According to B3LYP-D4/C-PCM with no outer waters, the [TeO(C2O4)(OH)4]²⁻ anion in water (octahedral, singlet, ligand bound by 1 carboxyl O; ligand, in any protonation state: oxalate) has a bond distance between the tellurium centre and the carboxyl O donor atom of 2.149 Å, a Te–O bond length for the oxo ligand of 1.857 Å, a minimum Te–OH bond distance of 1.955 Å and a longest Te–O(hydroxide) bond length of 1.998 Å.